When an ordered monolayer of the carboxylic acid C3H6O2 (R-COOH → RCOO* + ½ H2, R = ethyl) on (111) face of bare iridium (4.49 molecules per nm², 2 per cell) is calculated with rev-vdW-DF2 (remark: this kind of calculation missed its lab check), the monolayer thickness (from the uncoated surface's top atom to the molecules', not counting H) is 4.5 Å.
When one NO molecule in amorphous Si28B24N54C8H10 cell representing SiBCN with 8 at.% H (at one cell's bottleneck, centred 1.73 Å from the nearest atom of the undisturbed glass, closest contact O to H 2.03 Å) is calculated with rev-vdW-DF2 on r2SCAN+rVV10 geometries (remark: not checked against measurements; the glass is a bond-switching model; the search can miss sites where the gas takes an electron or reacts; for the intact gas, which may also react with the glass; what the saddle joins is unconfirmed; the barrier is only a lower bound for its path; the top is approximate, as no saddle converged), the barrier to permeation (highest point of the easiest path through the glass, relative to the free gas) is 0.16 eV and the barrier to diffusion (highest point of the easiest path through the glass, relative to the lowest site) is 0.62 eV.
When one triplet O2 molecule in GeSe2 in the amorphous state (at one cell's bottleneck, in a ring of 10 Ge and 10 Se atoms, centred 2.5 Å from the nearest atom of the undisturbed glass, closest contact O to Se 2.89 Å, at the transition state) is calculated with r2SCAN+rVV10 (remark: a learned potential made the glass; the search can miss sites where the gas takes an electron or reacts; the top is approximate, as no saddle converged), the Bader charge of the molecule is -0.09 e, the share of the free molecule's spin that stays on it is 0.97, the bond length in the molecule is 1.230 Å, the largest displacement of an atom of the glass is 0.47 Å and the strain energy of the glass is 0.22 eV.
When gaseous SiF(OH)2 (name: fluorodihydroxosilicon) is calculated with binary-encounter-Bethe (BEB) theory on Hartree-Fock orbitals with an ωB97M-V threshold (remark: this method missed its lab check), the peak total electron-impact ionization cross section is 6.77 Å².
When the gas-phase dissociative electron attachment e⁻ + Te(NH2)(NEt2) → Te(NH2)⁻ + NEt2 is calculated with CCSD(T)//ωB97X-D3(BJ) (remark: not checked against measurements), the thermochemical threshold energy at 0 K is 0.29 eV.
When a Si dangling bond (backed by two Si and one O) near the interface of Al2O3 on Si(001) (0.6 Å into the Si from interface 1, the upper (001) face of Si against Al2O3, total charge 0, reaction: among the atoms of Si-H + HCl, a step that breaks Si-H and O-H and forms Si-Cl, Al-O and H-H) is calculated with r2SCAN + harmonic transition-state theory (remark: one path at one site in one model; a more direct path may be much lower; only H's modes are counted; no tunnelling; not checked against measurements), the kinetic isotope effect on the forward rate, hydrogen over deuterium (at 125 °C) is 2.3 and the kinetic isotope effect on the forward rate, hydrogen over deuterium (at 400 °C) is 1.8.
When the gas-phase dissociation MgCp(tBu) → MgCp + tBu is calculated with ωB97M-V//ωB97X-D3(BJ) (remark: not checked against measurements), the bond dissociation energy at 0 K is 2.19 eV.
When zinc incorporated on the aluminum sublattice in InAlP2 (P-4m2) is calculated with r2SCAN with HSE06 band edges (remark: this method missed its lab check), the highest stable charge is 0.00 e and the lowest stable charge is -1 e.